First-principles data

## Mo(cyclo[CCHCHCHCHCH]) adsorbed on Si-terminated Mo5Si3(110)
r²SCAN+rVV10//rev-vdW-DF2 results
remark: the same calculation in rev-vdW-DF2 missed its lab check
energy of formation from Mo(s), CH₄(g) and H₂(g): 7.02 eV

## Pt(111) (clean surface), reaction EtOH → C2H5O* + H* (by C-H scission; EtOH = ethanol), 1.07 nm² supercell
RPBE//r²SCAN+rVV10 results
remark: r2SCAN+rVV10 missed its lab check on barriers; its electronic state is in doubt
activation barrier from the adsorbed state: 0.61 eV
energy of the transition state with respect to the separated reactants: 0.78 eV

## bare TiN(100) slab, reaction WF6 → WF5* + F* at a full inhibitor layer of acetylacetone (enol) (bound by Hacac → C5H7O2* + ½ H2; 3.4 per nm²), cell footprint 1.78 nm², gas pressure set to 10 Pa
transition-state theory on rev-vdW-DF2//r²SCAN+rVV10 results
remark: not checked against measurements; a product has no bond to the surface, and might desorb; each molecule is taken to wait as the bound ion; its electronic state is in doubt; the adsorbed precursor is ionized, so this holds only at about one per cell; the product can fall back, so it assumes a further step that takes 1 s; with estimated vibrations
log10(net TOF / s⁻¹) at 250 °C, without competing reactions: -15.4
log10(net TOF / s⁻¹) at 400 °C, without competing reactions: -12.2
log10(net TOF / s⁻¹) at 550 °C, without competing reactions: -11.5

## the gas-phase dissociation GaMe(NH2) → GaMe + NH2
CCSD(T)//ωB97X-D3(BJ) results
remark: not checked against measurements
energy required to break the bond at T = 0 K: 2.10 eV

## wurtzite GaN with Ca on 8.33% of the cation sites and Ti on 8.33% of the cation sites, stress-free, one quasi-random Ga40Ca4Ti4N48 cell, uniform polarization reversal through the layered hexagonal structure
r²SCAN+rVV10 results
mean anion travel with respect to the cation sublattice: 1.251 Å
Z* of an anion averaged over its travel: -3.01 e

## alpha-quartz SiO₂ (P3₂21), phosphorus–hydrogen complex (P_{Si}–Hᵢ), charge 0, C1 symmetry, local vibrational mode: the 3rd highest of 6, a bend or wag of H across its bond to P
DFT-r2SCAN results
remark: may lie within the host's longitudinal optical band
harmonic wavenumber ν̃: 1256 cm⁻¹
ω_harm (¹⁶O→¹⁸O, one O at 1.60 Å from defect P): 1251 cm⁻¹

## gaseous CoCp(CO)(NH3), name: ammine(carbonyl)(cyclopentadienyl)cobalt
ωB97X-D3(BJ) results
remark: a ground state's spin is unsure
Hirshfeld spin density on the CO ligand: -0.08
Hirshfeld spin population of the ammine ligand: 0.06

## perovskite CaTiO₃:La,Al (3 La_Ca + 3 Al_Ti per 8 f.u.), SG P1, 1 SQS cell, unstressed, pc axes a ≤ b ≤ c
PBEsol on r²SCAN+rVV10 geometries results
remark: not checked against measurements
average Born effective charge of Ti along the a axis: 6.37 e
mean Born charge of titanium in the b direction: 6.43 e
mean cc component of the Born effective charge tensor of Ti: 5.72 e
average Born effective charge of Al along the a axis: 3.25 e
mean Born charge of aluminum in the b direction: 3.24 e
mean cc component of the Born effective charge tensor of Al: 3.79 e

## Si₂N₂O (Cmc2₁), Laᵢ diffusion, path: the lowest for long-range travel along one line, charge +3
DFT-HSE06 results
remark: not checked against measurements
lowest eigenvalue of the saddle-point elastic dipole tensor relative to the orientation-averaged ground state (positive for lattice expansion): -9.3 eV
middle principal value of the elastic dipole difference between the transition state and the orientational average of the ground state, positive for expansion: -0.7 eV
largest principal value of the saddle-point elastic dipole tensor relative to the orientationally averaged ground-state dipole tensor (positive for lattice expansion): 10.4 eV

## the gas-phase dissociation GeMe(NMe2) → GeMe + NMe2
ωB97M-V//ωB97X-D3(BJ) results
remark: not checked against measurements
energy required to break the bond at T = 0 K: 3.24 eV

## capacitor at V = 0 (film: wurtzite GaN (0001), both electrodes: TaN (111) with Ta termination), 8 cation planes thick, rock-salt TaN strained to fit the film, single domain, at the interface that the polarization points away from
r²SCAN+rVV10 results
remark: not checked against measurements; an interface reacted
distance between the film's outermost cation plane and the first electrode plane: 2.71 Å
Δz_buckling (first electrode layer): 0.00 Å
area-normalized Bader charge of the adjacent half-electrode: 5.07 e/nm²
mean QTAIM charge of the outermost N atoms in the film: -1.63 e
furthest extent of the film's nitrogen beyond its last cation layer towards the electrode: 0.62 Å

## wurtzite GaN alloyed with Sc at 8.33% of the cation sites, (0001)-oriented film at -2% epitaxial strain, biaxial, one Ga₄₄Sc₄N₄₈ special quasirandom structure, uniform switching through the hexagonal layered (h-BN-type) phase
DFT-r2SCAN results
remark: the same calculation in r2SCAN+rVV10 missed its lab check; real films switch at far lower fields
Ec,int from the path's maximum slope, forward direction: 49.4 MV/cm
backward intrinsic coercive field (maximum-slope estimate from the switching path): 49.4 MV/cm

## missing O atom with 2 H atoms added, near the boundary of amorphous HfO₂ on amorphous InGaZn₄O₇, at a depth of 1.0 Å in amorphous HfO₂ from interface 1
DFT-r2SCAN results
remark: one site in one model; shallow levels aren't counted; the passivant doesn't stay bonded at the defect; the defect moves or rebonds away from this site; its depth differs with its charge
stable charge state across the a-InGaZn₄O₇ band gap: 4 e

## Mo₃Si (Pm3̄n)
RPBE on rescaled r²SCAN geometries results
remark: not checked against measurements
area-normalized bulk ballistic conductance G_bal/A along [001] at 300 K: 0.804 ×10¹⁵ S/m²

## glassy InGaZnO₄, O atom (bonded to 2 Ga and 2 Zn; to 3 Ga and 1 Zn without the defect; 1.83 Å from the defect) at an O vacancy (charge +2; the missing O was bonded to 2 Ga and 1 Zn; nearest metals Zn at 1.6 Å, Ga at 2.3 Å, Ga at 2.3 Å, Ga at 2.6 Å and Ga at 3.2 Å)
LAK on r²SCAN geometries results
remark: such values missed their lab check; a learned potential made the glass
C_Q(¹⁷O): -0.92 MHz

## a shorted capacitor of polar (Pca21) Hf0.5Zr0.5O2 (001) between W(110) electrodes, 8 cation planes thick, ordered alloy, bcc W strained to fit the film, abrupt single-domain model, polarization counted from cubic fluorite, with 1 O added for each outermost cation at its top interface, at the bottom electrode
RPBE on r²SCAN+rVV10 geometries results
remark: the same calculation in r2SCAN+rVV10 missed its lab check; includes any change in the interface's bonding
change in the interfacial barrier EC − EF on ferroelectric switching (P away from minus toward the electrode): -0.39 eV

## gaseous tetraethoxysilane (Si(OEt)4), Si atom (bonded to 4 O), isolated molecule
r²SCAN on r²SCAN+rVV10 geometries results
net Bader charge of the silicon atom in the ground state: 3.19 e
net Bader charge of the core-ionized silicon atom, core-hole charge included: 3.41 e

## planar-constrained hexagonal h-AlN with 16.7% of the cations replaced by Sc, Al₄₀Sc₈N₄₈ SQS supercell, one configuration, coherent with wurtzite (0001) at 0% biaxial strain
r²SCAN+rVV10 results
effective number of nearest neighbors of Al: 3.5
mean interatomic distance from Al to its bonded neighbors: 1.838 Å
effective number of nearest neighbors of Sc: 4.4
mean interatomic distance from Sc to its bonded neighbors: 2.025 Å
effective number of nearest neighbors of N: 3.5
mean interatomic distance from N to its bonded neighbors: 1.860 Å

## the gas-phase reaction SiMe3(CF3) → SiMe2(CF3) + Me
a collision-limit estimate on ωB97M-V//PBE0-D3(BJ) results
remark: not checked against measurements
log₁₀ of the upper-bound high-pressure-limit rate coefficient in s⁻¹ at 200 °C: -25.2
log₁₀ of the upper-bound high-pressure-limit rate coefficient in s⁻¹ at 300 °C: -17.5
log₁₀ of the upper-bound high-pressure-limit rate coefficient in s⁻¹ at 400 °C: -12.1

## fifth transition state in the aqueous cleavage of the Si-N bond of Si(NH2)2F-NHSiH3 (a cluster model of silicon nitride) by water, 3 further explicit waters, in pure water, associative path; at this point: Si-N breaks
ωB97M-V/SMD//B3LYP-D4 results
remark: the vibrations don't confirm a saddle
Wiberg bond index of the Si–N bond to the leaving group: 0.16
IAO charge on the central Si atom: 1.83 e
leaving-nitrogen IAO charge: -0.98 e

## rutile SnO2 (P42/mnm), W on Sn's site, net spin 0 μB at charge +2 and 1 μB at charge +1
HISS results
remark: such values missed their lab check
vertical photoluminescence energy for electron capture at charge +2: 0.61 eV
vertical excitation energy from the defect level to the CBM, initial charge state +1: 2.59 eV
vertical emission energy for radiative capture of a hole by the defect in charge state +1: 1.46 eV
vertical photoionization energy for hole emission from charge state +2: 3.44 eV

## Al₃Sc (Pm3̄m), Ge substituting for Sc at the (111) antiphase boundary, R = 1/2[11̄0]
PBEsol on rescaled r²SCAN geometries (VASP) results
remark: not checked against measurements; the reference site may not be converged
ΔE_seg (site adjacent to the fault plane, nearest position, negative = segregation favored): -0.958 eV

## bare Rh(111) slab, S atom (in C4H9S; bonded to C, and to 3 Rh of the surface) of reacted BuSH (split into C4H9S (on Rh) and H (on Rh)), at a coverage of 1.01/nm²
PBEsol ΔSCF on r²SCAN+rVV10 geometries results
remark: its lab check passed, but had no case like this; other products may be lower
BE(S 2p3/2) relative to the Fermi edge with single-line experimental calibration: 162.96 eV

## wurtzite GaN alloyed with Lu at 25% of the cation sites, zero pressure, single Ga₃₆Lu₁₂N₄₈ SQS realization, uniform (no nucleation or domain walls) switching through the layered hexagonal structure
r²SCAN+rVV10 results
mean anion travel with respect to the cation sublattice: 1.212 Å
Z* of an anion averaged over its travel: -3.00 e